Computed values

Q: What does PET-OMAD-S (machine-learned potential) give for Ti2TaHfN4 (space group Cmmm, orthorhombic)?
A: The lowest optical phonon frequency at Γ (imaginary shown as negative) is -101.2 cm⁻¹.

Task: estimate the r2SCAN+D3(BJ) result for Zr3PtS4Se2Te2 (space group P1) (remark: without LO-TO splitting).
Answer: ω_max(Γ) 325 cm⁻¹